Computed values

When the Al(001)/P4mm-BaTiO3(001)/Al(001) junction in short circuit (16 cation planes thick, ending in TiO2 below and BaO above, fcc Al strained to fit the film, started as one domain, polarized away from the top interface) is calculated with TASK on r²SCAN+rVV10 geometries (remark: not checked against measurements; an electrode reconstructed; carriers spilled into the film in r2SCAN+rVV10, so barriers and fields reflect a pinned band edge, not the interface), the out-of-plane internal field E_int in the film (positive if parallel to the polarization) is 0.9 MV/cm. We ran DFT-r2SCAN on MoSi2 (C11b) (211) twin boundary with Ti on Si sites (solute on the Si site 2.0 Å away from the interface plane, boundary area of 0.85 nm² per solute atom) (remark: not checked against measurements) and found that its energy of the segregated solute minus that of the solute on a substitutional site in bulk MoSi2 is -0.37 eV. When the reaction Ge(HCOO)* + HCOOH(g) → Ge(HCOO)2* + H* (on O) at a top Ge atom (originally bonded to 5 O) on GeO2 (rutile, P4₂/mnm, clean (110) surface) (1.43 nm^2 surface supercell) is calculated with rev-vdW-DF2//r²SCAN+rVV10 (remark: not checked against measurements; a state may be metastable; sensitive to the slab's thickness), the energy of reaction for ligand uptake is -0.03 eV. When a Ru atom (bonded to 8 C) of intact adsorbed RuCpEt(CO)2 on hydroxylated m-ZrO2(-111) slab with 4.5 bridge-bonded OH per nm² of surface (at a coverage of 0.75/nm²) is calculated with HSE06 ΔSCF on r²SCAN+rVV10 geometries (remark: its lab check passed, but had no case like this; its calibration, in a metal, may not carry over; less sure for a transition metal in a compound), the Ru 3d5/2 binding energy (referenced to the vacuum level of the adsorbate-free surface, calibrated to one measured line) is 287.00 eV. When a Zn atom (bonded to 4 O; 3.81 Å from the defect) at an O vacancy (charge +2; the missing O was bonded to 4 In; nearest metals In at 2.6 Å, In at 2.7 Å, In at 2.7 Å, In at 2.8 Å and Zn at 3.4 Å) in amorphous In-Zn mixed oxide with a molar In-to-Zn ratio of 1:1 is calculated with DFT-r2SCAN (remark: not checked against measurements; a learned potential made the glass; includes a lasting rearrangement of the glass; without the cell's charged background, about 0.2 eV higher per unit of positive charge; with the core hole its sign may differ), the initial-state Zn 1s core-level shift (CLS) from the mean Zn binding energy in the defect-free film is 0.06 eV and the initial-state chemical shift of the Zn 1s XPS binding energy from the same atom's defect-free value is -0.01 eV. We ran PBEsol on HSE06 geometries on a P monovacancy complexed with Zn substituting for Ga in zinc-blende GaP (charge +1, spin 1/2, about C3v symmetry, nucleus: P with 4 Ga at 2.36 Å, 5.79 Å from the atom with the most spin, mean of 6 alike) (remark: this charge is never the stable one) and found that its atomic spin population (Voronoi partitioning) is 0.005 electrons. We ran CCSD(T)//ωB97X-D3(BJ) on the gas-phase protolysis SiHClI2 + HI → SiHI3 + HCl and found that its 298 K reaction enthalpy is 10.8 kJ/mol. When diffusion of the pair of substitutional P and a vacancy on Al sites along the coincidence interface of Al3Sc(111) with Ti-terminated TiN(111) (domain-matched at 1:4 surface unit cells, 0° twist, TiN carrying strains of -3.4% and -3.4%) is calculated with RPBE (remark: the same calculation in r2SCAN missed its lab check; an idealized interface), the point-defect segregation energy from bulk Al3Sc (negative if exothermic) is -0.51 eV. When the reaction CH3N(CH2)CH3* → CH3N(CH)CH3* + H* on Al-terminated D023-ZrAl3(110) is calculated with RPBE//rev-vdW-DF2 (remark: not checked against measurements), the ΔrE for separately adsorbed species is 0.97 eV. When Si-Si back-bond oxidation of edge SiH2-Si on an H-saturated Si10 cluster mimicking a (100) silicon face, by H2O2 and HCl in water (3 extra waters included explicitly, relative to the preassociated etchant at 1 M, single-step oxidation path) is calculated with LC-ωPBE-D3(BJ)/SMD//B3LYP-D4 (remark: this method missed its lab check; the change with temperature is unreliable), the log10 of the Eyring rate constant per bond (s⁻¹) at 80 °C and 1 M preassociated etchant is -10.7. When substitutional silicon (Si_Ga) near the interface in an amorphous Al2O3-on-InGa3Zn2O8 stack, both layers amorphous (4-coordinated site (all O) in amorphous InGa3Zn2O8, 0.3 Å away from interface 1) is calculated with TASK (remark: one site in one model; shallow levels aren't counted), the Fermi-level-independent charge state in the band gap of amorphous InGa3Zn2O8 is 1 e. When the gas-phase conversion of Sn(CH3)4 to Sn(CH3)3(PH2) via protonolysis by PH3 with release of CH4 is calculated with CCSD(T)//ωB97X-D3(BJ), the 298 K reaction enthalpy is -54.9 kJ/mol. We ran RPBE on NH2 on unpassivated, bare Cu(110) (molecular adsorption, coverage 0.93 nm⁻²) and found that its shortest N_ads–Cu_surf bond distance is 1.97 Å. We ran rev-vdW-DF2 on r²SCAN+rVV10 geometries on one N2 molecule in amorphous GeSe2 (at one cell's lowest site, centred 1.89 Å from the nearest atom of the undisturbed glass, closest contact N to Se 3.34 Å) (remark: not checked against measurements; a learned potential made the glass; counted from a lower form of the glass) and found that its ΔE_sol (free gas → dissolved state, negative if exothermic) is -0.18 eV. When an O atom (bonded to 3 Ga; 2.49 Å from the defect) at an O vacancy (charge 0; the missing O was bonded to 2 In and 1 Ga; nearest metals Ga at 1.7 Å, In at 1.9 Å, In at 2.4 Å, In at 3.0 Å and Ga at 3.1 Å) in amorphous In-Ga mixed oxide with a molar In-to-Ga ratio of 2:1 is calculated with DFT-r2SCAN (remark: not checked against measurements; a learned potential made the glass; with the core hole its sign may differ), the initial-state O 1s core-level shift (CLS) from the mean O binding energy in the defect-free film is 0.36 eV and the initial-state chemical shift of the O 1s XPS binding energy from the same atom's defect-free value is -0.10 eV. We ran DFT-HSE06 on S substituting for O in orthorhombic PbZrO3 (site 4f (2 Zr neighbours, ⟨d⟩ = 2.05 Å)) (remark: a charge may not be stable; a lower state may be missing; a further charge may be stable) and found that its lowest stable net charge is -2 e.